Computed values

GGA-PBEsol run on Y2NBr3 (Ibam) finished: volume = 23.5 Å^3/atom
GGA-PBEsol run on orthorhombic cadmium orthostannate (remark: doubtful: it includes the strain energy of another functional's geometry) finished: formation energy from the elements = -1.38 eV/atom